Computed values

2H-aluminium nitride, O–B complex (ON–BAl), charge 0, spin 1/2, about Cs symmetry, nucleus: N with 1 B at 1.59 Å and 3 Al at 1.92 Å, 1.59 Å from the atom with the most spin, mean of 2 alike by DFT-HSE06 -> principal ¹⁴N hyperfine value (smallest in size) 10.0 MHz, principal ¹⁴N hyperfine value (middle in size) 10.3 MHz, principal ¹⁴N hyperfine value (largest in size) 17.2 MHz, core-polarization part of the isotropic ¹⁴N hyperfine coupling -1.28 MHz